Calculated properties

Formula & Space group & System & Method & Remark & Formation energy [eV] \\
\hline
CsB3H3 & Fm-3m & neutral hydrogen-site vacancy (V_H), 28-atom cell, from the pure elements & WC & doubtful: it includes the strain energy of another functional's geometry & 2.30 \\
Zn4Mg2SeTe5 & P3m1 & neutral zinc-on-magnesium antisite (Zn_Mg) (site 1 of 2), 36-atom cell, from the pure elements & hybrid DFT (HSE06) & doubtful: it includes the strain energy of another functional's geometry & 0.77 \\
ZrNb2Al & P4/mmm & neutral Zr vacancy, 32-atom cell, from the pure elements & DFT-PBEsol & - & 2.95 \\
RbKPdBr4 & Pmmm & neutral K-on-Rb antisite, 28-atom cell, from the pure elements & MACE-MPA-0 (machine-learned potential) & - & 0.06 \\
La2FeAlO6 (lanthanum iron aluminum oxide) & I4/m & neutral iron-site vacancy (V_Fe), 40-atom cell, from the pure elements & WC & not the ground state; doubtful: it includes the strain energy of another functional's geometry & 3.64 \\
Cs2K2CdP2 & R-3m & neutral Cs-on-K antisite, 49-atom cell, from the pure elements & hybrid DFT (HSE06) & - & 0.07 \\
BaCuZnAl intermetallic & R3m & neutral interstitial hydrogen atom (H_i), 32-atom cell, from the pure elements & optB88-vdW & doubtful: it includes the strain energy of another functional's geometry & -0.65 \\
Ge3P4 & P-43m & neutral interstitial copper atom (Cu_i), 28-atom cell, Ge-rich & DFT (r2SCAN) & doubtful & -0.67 \\
LaAg6Al6 intermetallic & C2/m & neutral lanthanum self-interstitial (La_i), 26-atom cell, from the pure elements & hybrid DFT (HSE06) & doubtful: it includes the strain energy of another functional's geometry & 4.56 \\
ordered Hf0.25Ti0.75O2 & Immm & neutral hafnium-on-titanium antisite (Hf_Ti) (site 1 of 2), 36-atom cell, from the pure elements & MACE-MPA-0 (machine-learned potential) & - & -1.34 \\
ordered Cd0.125Hg0.75Zn0.125Se & P-42m & neutral selenium-on-mercury antisite (Se_Hg) (site 3 of 3), 32-atom cell, from the pure elements & PET-OMat-S (machine-learned potential) & - & 1.49 \\
ordered In0.5Ga0.5S0.375Se0.625 & P3m1 & neutral indium-site vacancy (V_In) (site 4 of 4), 48-atom cell, from the pure elements & r²SCAN+D3(BJ) & doubtful: it includes the strain energy of another functional's geometry & 3.28 \\